Within DFT-HSE06, a F_S center in 3R-MoS2 (R3m) (Wyckoff 3a site, 3-fold coordinated by Mo, mean neighbour distance 2.40 Å) (remark: this method missed its lab check) is found to have a transition level above valence band (+1/0) of 0.50 eV and a transition level below conduction band (+1/0) of 0.84 eV.
free-standing 2H-WSe2 monolayer containing Ru_W beside V_Se was studied in rev-vdW-DF2 (remark: such values missed their lab check), where its transition level above valence band (+1/0) equals 0.00 eV, its transition level below conduction band (+1/0) equals 1.60 eV, its transition level relative to the vacuum level (+1/0) equals -5.32 eV, its transition level above valence band (0/-1) equals 1.49 eV, its transition level below conduction band (0/-1) equals 0.11 eV and its transition level relative to the vacuum level (0/-1) equals -3.83 eV.
one additional Zn atom in a low-density amorphous SiO2 network (averaged over the lowest-energy site in each cell) was studied in r2SCAN+rVV10 on r2SCAN geometries (remark: not checked against measurements; the glass is a bond-switching model), where its transition level above valence band (+2/+1) equals 2.30 eV and its transition level above valence band (+1/0) equals 2.33 eV.
Within G0W0 from r2SCAN + r2SCAN relaxation energies, a Ti_i center in monoclinic ZrO2 (remark: a lower state may be missing; less sure for a partly filled d or f shell; the host's gap may be too narrow; not converged with the cell's size; not checked against measurements) is found to have a transition level above valence band (+3/+2) of 3.17 eV and a transition level above valence band (+2/+1) of 4.08 eV.
single Cl adatom on a freestanding 1T-ZrSe2 monolayer was studied in r2SCAN+rVV10+SOC (remark: such values missed their lab check), where its transition level above valence band (+1/-1) equals -0.04 eV, its transition level below conduction band (+1/-1) equals 0.73 eV and its transition level relative to the vacuum level (+1/-1) equals -5.88 eV.
A vacancy of Ca next to a vacancy of F in CaF2 (Fm-3m) (in its lowest form at each charge) was studied in DD-r2SCAN (remark: not checked against measurements), where its transition level above valence band (-1/-2) equals 11.3 eV, its pressure coefficient of the transition level's height above the valence band (-1/-2) equals 50 meV/GPa and its pressure coefficient of the transition level's depth below the conduction band (-1/-2) equals 21 meV/GPa.
Within r2SCAN+rVV10+SOC, substitutional defect Pt_S in an unsupported 1T-PtS2 sheet one monolayer thick (remark: such values missed their lab check) is found to have a transition level above valence band (0/-1) of 2.31 eV, a transition level below conduction band (0/-1) of -0.29 eV and a transition level relative to the vacuum level (0/-1) of -4.29 eV.
Re on Si's site in alpha-Si3N4 (P31c) (on the 6c site with 4 N neighbours at a mean 1.74 Å) was studied in DFT-HSE06 (remark: spin-orbit coupling matters here, and is left out; less sure for a partly filled d or f shell; the carriers may be the host's own; a charge may not be stable; the host's gap may be too narrow), where its transition level above valence band (-3/-4) equals 5.75 eV and its transition level below conduction band (-3/-4) equals 0.38 eV.
An Er_Sb center in orthorhombic Sb2Se3 (Wyckoff position 4c, coordinated by 6 Se at an average distance of 2.95 Å) was studied in DFT-HSE06 (remark: the carriers may be the host's own; a charge may not be stable; 4f levels left out), where its transition level above valence band (0/-2) equals 1.36 eV and its transition level below conduction band (0/-2) equals 0.11 eV.
Within DD-PBE0 on r2SCAN geometries, Y_i in amorphous Si4O5N2 (averaged over the lowest-energy site in each cell) (remark: not checked against measurements; a learned potential made the glass) is found to have a transition level above valence band (+3/+1) of 2.69 eV.
Within DFT-HSE06, interstitial B in monoclinic HfO2 (P21/c) (net spin 1 μB at charge -2 and 0 μB at charge -3, in a metastable form at charge -2) (remark: one charge is never the lowest (negative U)) is found to have a transition level above valence band (-2/-3) of 4.51 eV and a transition level below conduction band (-2/-3) of 1.21 eV.
Within r2SCAN+rVV10+SOC, an adatom of Ag on free-standing monolayer phosphorene (remark: depends on the cell's size; such values missed their lab check) is found to have a transition level above valence band (0/-1) of 1.26 eV, a transition level below conduction band (0/-1) of -0.23 eV and a transition level relative to the vacuum level (0/-1) of -3.93 eV.
A C_i center in Al1 N1 (total spin moment of 2 μB in the 0 charge state and 1 μB in the -1 charge state, with a metastable structure in the 0 charge state) was studied in HISS (remark: the spin is unsure; this method missed its lab check), where its transition level above valence band (0/-1) equals 4.10 eV and its transition level below conduction band (0/-1) equals 2.52 eV.
Within HSE06 + a hydrogenic model with r2SCAN's band mass, a Zn_Al center in luzonite-type Ga3AlAs4 (ordered alloy) (remark: not checked against measurements) is found to have a transition level above valence band (0/-1) of 0.04 eV and a transition level below conduction band (0/-1) of 1.63 eV.
Within DFT-HSE06, substitutional defect C_Se in an unsupported 1T-SnSe2 sheet one monolayer thick (remark: the same atoms are lower as another defect; such values missed their lab check) is found to have a transition level above valence band (+2/+1) of 0.42 eV, a transition level below conduction band (+2/+1) of 1.10 eV, a transition level relative to the vacuum level (+2/+1) of -6.15 eV, a transition level above valence band (+1/0) of 0.97 eV, a transition level below conduction band (+1/0) of 0.56 eV and a transition level relative to the vacuum level (+1/0) of -5.61 eV.
An As_O center in YAG (Y3Al5O12) (Ia-3d) was studied in G0W0 from r2SCAN + r2SCAN relaxation energies (remark: an unsure finite-size correction; a charge may not be stable; the host's gap may be too narrow; not converged with the cell's size; not checked against measurements), where its transition level above valence band (+5/+4) equals 2.62 eV and its transition level above valence band (+4/+3) equals 2.67 eV.
A Rh_Ti center in tetragonal BaTiO3 was studied in DFT-HSE06 (remark: the perfect host is probably unstable at 0 K; less sure for a partly filled d or f shell; a charge may not be stable; the carriers may be the host's own; the host's gap is unsure), where its transition level above valence band (+3/+2) equals 0.18 eV and its transition level below conduction band (+3/+2) equals 3.18 eV.
Within G0W0 from r2SCAN + r2SCAN relaxation energies, interstitial W in CuAu-ordered GaAlAs2 (P-4m2) (an ordered alloy) (remark: a lower state may be missing; spin-orbit coupling matters here, and is left out; less sure for a partly filled d or f shell; not converged with the cell's size; not checked against measurements) is found to have a transition level above valence band (+1/0) of 1.02 eV.
A Rh_Si center in Si (lowest-energy configuration for each charge state) was studied in DD-r2SCAN (remark: the spin is unsure), where its transition level above valence band (0/-1) equals 0.91 eV, its pressure coefficient of the transition level's height above the valence band (0/-1) equals -10 meV/GPa and its pressure coefficient of the transition level's depth below the conduction band (0/-1) equals -7 meV/GPa. Measurements on Si (Fd-3m) find a defect level below the conduction band of 0.31 eV (for Rh, acceptor, substitutional).
Within r2SCAN with HSE06 band edges, a P_F center in trigonal YOF (remark: an unsure finite-size correction; the host's gap may be too narrow) is found to have a transition level above valence band (+6/+4) of 2.23 eV, a transition level below conduction band (+6/+4) of 4.41 eV, a transition level above valence band (+4/+2) of 3.15 eV and a transition level below conduction band (+4/+2) of 3.49 eV.
A Cu_Hf center in tetragonal Hf1 O4 Si1 (I41/amd) (lowest-energy configuration for each charge state) was studied in DFT-r2SCAN (remark: not checked against measurements), where its transition level above valence band (-2/-3) equals 4.42 eV, its pressure coefficient of the transition level's height above the valence band (-2/-3) equals 53 meV/GPa and its pressure coefficient of the transition level's depth below the conduction band (-2/-3) equals -28 meV/GPa.
Within DD-r2SCAN, a Fe_Al center in corundum (Al2O3) (lowest-energy configuration for each charge state) (remark: not checked against measurements) is found to have a transition level above valence band (0/-1) of 5.45 eV, a pressure coefficient of the transition level's height above the valence band (0/-1) of 16 meV/GPa and a pressure coefficient of the transition level's depth below the conduction band (0/-1) of 34 meV/GPa.
Within DD-r2SCAN, the (Li_Zn + V_In) complex in monoclinic Ga1 In1 O4 Zn1 (P2/m) (cations ordered, In site, first shell of 6 O with mean distance 2.19 Å, m_tot = 3 μB at q = +1 and 2 μB at q = 0) (remark: the same atoms are lower as another defect) is found to have a transition level above valence band (+1/0) of 1.03 eV and a transition level below conduction band (+1/0) of 3.05 eV.
Ni on Sc's site in ScAl7N8 (Cm) (an ordered alloy) was studied in r2SCAN with HSE06 band edges (remark: less sure for a partly filled d or f shell; the carriers may be the host's own; a charge may not be stable; the host's gap may be too narrow; this method missed its lab check), where its transition level above valence band (+2/+1) equals 0.38 eV and its transition level below conduction band (+2/+1) equals 4.97 eV.